DFT results

| Crystal | Symmetry | Case | Method | Remark | Result |
|---|---|---|---|---|---|
| amorphous indium-gallium oxide (1:1 In:Ga) | - | O atom (bonded to 2 In and 1 Ga; 2.48 Å from the defect) at an O vacancy holding one H (charge -1; as H on metal; the missing O was bonded to 3 In and 1 Ga; nearest metals In at 1.6 Å, Ga at 1.7 Å, In at 2.4 Å, In at 2.4 Å and Ga at 3.6 Å) | HSE06 on r²SCAN geometries | such values missed their lab check; a learned potential made the glass; metals trap two of the electrons, and in HSE06 such forms are almost never as stable as charge +1 | quadrupole coupling C_Q of ¹⁷O 5.84 MHz |
| β-gallium oxide | C2/m | vacancy–Zr defect pair (VO–ZrGa), Ga site with 6 O neighbours at a mean 2.00 Å and O site with 3 Ga neighbours at a mean 1.87 Å, magnetic moment 1 μ_B at q = +2 and 0 μ_B at q = +1, metastable configuration at q = +2 | HISS + one-dimensional multiphonon theory with HSE06 coupling | one charge is never the lowest (negative U); the pair isn't bound at some charges; the host also self-traps holes; the repulsion is overstated; such values missed their lab check badly, and real capture can be far faster | direct multiphonon capture cross-section at 300 K (hole capture at charge +1) 1.5e-21 cm² |
| alpha-alumina | - | O–Hf defect pair (Oᵢ–Hf_Al), in the q = -1 charge state | r²SCAN | such values missed their lab check | initial-state O 1s binding-energy shift from the perfect crystal (one atom 4.6 Å from the defect's centre) -0.73 eV |
| cubic Al (aluminum) | Fm3̄m | Ti on one Al site paired with F displaced from the center of a second, vacant Al site, 108-site supercell, pair separation 4.19 Å, lattice-site separation 2.82 Å, no common host neighbors, F coordinated by 3 Al | PBEsol on rescaled r²SCAN geometries | the same calculation in r2SCAN missed its lab check on indium's pairs in Cu and Ag; may include binding to the vacancy beside F; the interaction reaches far, so further shells and periodic images may matter | binding energy (positive if they attract) -0.196 eV |
| amorphous mixed oxide of indium, gallium and zinc in the atomic proportions 1:4:1 | - | O atom (bonded to 1 In and 2 Ga; 2.83 Å from the defect) at an O vacancy holding one H (charge -1; as H on metal; the missing O was bonded to 1 In, 1 Ga and 2 Zn; nearest metals Zn at 1.9 Å, Zn at 2.0 Å, Ga at 2.2 Å, In at 2.2 Å and Ga at 3.4 Å) | r²SCAN | not checked against measurements; a learned potential made the glass; metals trap two of the electrons, and in HSE06 such forms are almost never as stable as charge +1; includes a lasting rearrangement of the glass; without the cell's charged background, about 0.2 eV higher per unit of positive charge; with the core hole its sign may differ | initial-state O 1s binding-energy shift (relative to its element's mean in the defect-free film) 0.52 eV; initial-state O 1s binding-energy shift (relative to the same atom without the defect) -0.06 eV |
| fluorinated monoclinic HfO2(001), with 7.6 bridging F per nm² | - | C atom (bonded to H, N and C; one of 2 alike) of intact adsorbed pyridine, coverage 0.95 per nm² | PBEsol ΔSCF on r²SCAN+rVV10 geometries | not checked against measurements; one of several forms of this termination; the surface is metastable, as it has a lower form | core-level C 1s binding-energy shift (relative to C bonded to H, N and C in gaseous pyridine) 0.31 eV |
| Ge(100) 2×1 with both atoms of every dimer bearing one F | - | etch step (*Ge)2GeF2 + Cl(g) → (*Ge)GeClF2 + *Ge• (Cl• breaking the Ge-Ge back bond; once the site has reacted with 1 F2), simulation cell with a 1.28 nm² cross-section parallel to the surface | HSE06-D3(BJ)//r²SCAN+rVV10 | not checked against measurements; its electronic state is in doubt; without the halogen atom's spin-orbit coupling | reaction energy (from the separated reactants to the product) -1.63 eV |
| zinc-blende indium phosphide | F4̄3m | vacancy–N defect pair (VP–NP), charge +1, C1 symmetry, local vibrational mode: the 3rd highest of 3 | r²SCAN | the structure may be metastable in r2SCAN | share of the mode's kinetic energy (on the defect's N) 0.93; angle of the motion from a ⟨111⟩ direction (for the defect's N) 2 degrees |
| the reaction AlH(N(CH3)2)2* → AlH(N(CH3)2)* + N(CH3)2* on Al-terminated D023-ZrAl3(110) | - | - | RPBE//rev-vdW-DF2 | this method puts whole depositions too far uphill | reaction energy (each species adsorbed separately) -0.10 eV |
| amorphous mixed oxide of indium, gallium and zinc in the atomic proportions 2:1:2 | - | O atom (bonded to 3 In and 1 Zn; 3.21 Å from the defect) (the lower in coupling of 2 such) at an O vacancy with one H 2.2 Å away (charge -1; as H on metal; the missing O was bonded to 2 In and 1 Zn; the metals nearest to the vacant site are Zn at 1.7 Å, In at 2.0 Å, In at 2.4 Å, Zn at 2.9 Å and Ga at 3.5 Å) | HSE06 on r²SCAN geometries | such values missed their lab check; a learned potential made the glass; metals trap two of the electrons, and in HSE06 such forms are almost never as stable as charge +1; the sign means little, as η is near 1 | quadrupole coupling C_Q of ¹⁷O 2.24 MHz |
| K atom inserted into amorphous HfSiO₄ | - | in charge state +1, mean value across supercells | RPA on r²SCAN's orbitals | not checked against measurements; a learned potential made the glass; a lower path may be missing; from 1 of 3 cells | change from r2SCAN in the barrier to migrate 10 Å from its lowest site -0.04 eV |
| SiHI2 adsorbed on Si-terminated tetragonal MoSi2(112) precovered with 2.4 (CH3)3CN per nm² | - | 1.65 nm² cell | r²SCAN+rVV10//rev-vdW-DF2 | the same calculation in rev-vdW-DF2 missed its lab check on clean surfaces | formation energy (against HI(g), SiH4(g) and H2(g)) -2.38 eV |
| scission of surface-bound HCOOH into surface-bound HCO and OH on Mo(110) predosed with I to 5.3 atoms/nm² | - | 1.12 nm² of surface per periodic cell | r²SCAN+rVV10//rev-vdW-DF2 | not checked against measurements; the layer rearranges into a higher form than its reference, and a lower one may exist | reaction energy (each species adsorbed separately) -1.35 eV |
| O at an interstitial site in amorphous InGaZnO₄ formed by cooling at 270 K/ps | - | - | r²SCAN | a learned potential made the glass; not checked against measurements; it may sooner change its charge at most sites; a lower hop is often missed | standard deviation over sites of the lowest single-hop barrier (charge 0, the O-O bond passes to another pair of O) 0.19 eV |
| CuAu-I ordered In₀.₅Ga₀.₅As | - | S–Be defect pair (SAs–BeGa), In and Ga in alternate (001) planes (the real alloy is mostly random), charge 0, Cs symmetry, local vibrational mode: the 3rd highest of 3 | PBEsol at r²SCAN's lattice | - | harmonic wavenumber (64-site cell, one k-point) 355 cm-1 |
| clean Cu(111) | - | C atom (bonded to H and 2 C, and to Cu of the surface; one of 2 alike) of intact adsorbed benzaldehyde, adsorbed at an areal density of 1.14/nm² | PBEsol ΔSCF on r²SCAN+rVV10 geometries | not checked against measurements | core-level C 1s binding-energy shift (relative to C bonded to H and 2 C in gaseous benzaldehyde, C-C 1.38 to 1.39 Å, after adding the adsorbate-free surface's work function) -1.40 eV |